First-principles data

hybrid DFT (HSE06) run on cubic ZnTe (F4̄3m), phosphorus-nitrogen pair (P(Te)–N(Te)) (remark: a lower state of N_Te–P_Te(+1) may be missing) finished: metastable donor level (1+/0) above Ev = 0.26 eV, metastable donor level (1+/0) below Ec = 1.98 eV
r2SCAN+rVV10 with HSE06 band edges run on Ca2MgAs2 (Cmc21), C on As's site, site 4a at 0 0.18 0.75, in the growth that favours it most (remark: further charges may be stable) finished: formation energy (EF = Eg/2) = 1.73 eV
hybrid DFT (HSE06) run on zincblende CdTe (F4̄3m), diffusion of interstitial hafnium, 4+ charge state finished: E_mig for 3D diffusion = 1.86 eV
DD-RSH-CAM run on monoclinic Ga₂SrGe₂O₈ (P2₁/c), strontium vacancy (V(Sr)) finished: double donor level (2+/1+) above Ev = 2.19 eV, double donor level (2+/1+) below Ec = 5.41 eV, double acceptor level (1-/2-) above Ev = 3.49 eV, double acceptor level (1-/2-) below Ec = 4.11 eV